Simulation summary

compound, space group, measured, theory, result
perovskite lanthanum lutetium oxide, -, optical gap 5.6 eV (perovskite), DFT-HSE06, calculated minimum direct band gap 6.399 eV
LiHfRhGe, F-43m, -, DFT-HSE06, electron effective mass 0.57 m₀